First-principles data

Cu2MnSbO4 in P-3m1; hybrid DFT (HSE06); size of the largest magnetic moment inside any manganese atomic sphere 3.87 μB; size of the largest magnetic moment inside any oxygen atomic sphere 0.12 μB